bimolecular gas-phase O-transfer step from CuI + N2O to CuOI + N2 | ωB97X-D3(BJ) | TS entropy for step 2 of 2 at 298 K and 1 bar relative to the separated reactants, triplet path -108.2 J/(mol K) | ΔZPE‡ (triplet path, step 2 of 2, relative to separated reactants) -9.9 kJ/mol